## NbTiZr (space group C2/m, #12)
DFT (r2SCAN) results
average Bader volume per Zr atom: 18.6 Å^3
average Bader volume per Ti atom: 14.7 Å^3
average Bader volume per Nb atom: 25.3 Å^3

## In2AgTi (space group P4/mmm, #123)
DFT (r2SCAN) results
Bader partial charge averaged over Ti sites: 1.12 e
Bader partial charge averaged over Ag sites: -0.60 e
Bader partial charge averaged over In sites: -0.26 e

## SnBS3 (space group P21/c)
r2SCAN+rVV10 results
Sn 5s electron count per atom (filled states): 1.9
band center ε_5s − E_VBM of occupied Sn states: -5.12 eV
Sn 5p electron count per atom (filled states): 1.6
B 2p electron count per atom (filled states): 2.3
S 3p electron count per atom (filled states): 4.3
band center ε_3p − E_VBM of occupied S states: -3.10 eV

## ZrWRh6 (space group P4/mmm)
DFT (r2SCAN) results
mean atomic volume: 14.6 A^3/atom

## GaIrMnNb (space group F-43m, #216)
r2SCAN with spin–orbit coupling results
magnetic anisotropy constant K: -5.58 MJ/m³
magnetocrystalline anisotropy energy: -2.1 meV per magnetic atom

## SnRhF6 (space group P-1, #2)
DFT (r2SCAN) results
Bader partial charge averaged over Rh sites: 1.37 e
Bader partial charge averaged over Sn sites: 2.84 e
Bader partial charge averaged over F sites: -0.70 e

## Zr2Rb3P5S18 (space group Cc, #9)
r2SCAN+rVV10 results
distance between the nearest phosphorus and sulfur atoms: 1.96 Å
distance between the nearest zirconium and sulfur atoms: 2.57 Å
distance between the nearest rubidium and sulfur atoms: 3.39 Å

## GaNi12Ge3 (space group P4/mmm, #123)
DFT (r2SCAN) results
enthalpy of formation: -0.25 eV atom⁻¹

## AgIr2Y4 (space group R-3m, #166)
DFT (r2SCAN) results
enthalpy of formation: -0.69 eV atom⁻¹

## NiSrAs2 (space group Cmcm, #63)
DFT (r2SCAN) results
Bader partial charge averaged over Sr sites: 1.41 e
Bader partial charge averaged over Ni sites: -0.06 e
Bader partial charge averaged over As sites: -0.67 e

## Ga3Ir4Ti (space group Pmma, #51)
DFT (r2SCAN) results
ρλ figure of merit along the worst transport axis: 57.6 ×10⁻¹⁶ Ω m²

## VInPbCl6 (space group P312, #149)
r2SCAN+U+rVV10 results
average Bader volume per Pb atom: 24.6 Å^3
average Bader volume per In atom: 31.1 Å^3
average Bader volume per V atom: 9.5 Å^3
average Bader volume per Cl atom: 32.2 Å^3